Calculated properties

H₄MnAs₃NS₆ [R3], +0.75% biaxial strain in the (0001) plane
functional: HSE06 hybrid DFT
magnetization M: 0.33 Bohr magnetons per atom

Zr₂AlC MAX phase [P6₃/mmc]
functional: HSE06 hybrid DFT
formation enthalpy: -0.80 eV/atom

KNaLiCu3P2 [R3m]
functional: PET-MAD-S 1.6+D3(BJ) (machine-learned potential)
G_VRH: 24.13 GPa
Hill Young's modulus E_H: 61.45 GPa
elastic stiffness coefficient c11: 70.71 GPa
elastic stiffness coefficient c12: 33.97 GPa
elastic stiffness coefficient c13: 32.23 GPa
elastic stiffness coefficient c33: 68.43 GPa

CaZrSeO6 [P312]
functional: GLLB-SC
m_e*: 0.72 m_0